Calculated properties

HfVSi (space group I4/mmm, no. 139) by DFT-PBE => total magnetic moment per atom 0.00 μB/atom
Gd$_3$InO$_6$ (space group C2/m, no. 12) by DFT (r2SCAN) => total magnetic moment per atom 0.00 μB/atom
RbNiPdF5 (space group Pmmm) by r²SCAN+U => total magnetic moment per atom 0.00 μB/atom
Cr2(SO4)3 (space group R-3) by DFT (r2SCAN) => total magnetic moment per atom 0.00 μB/atom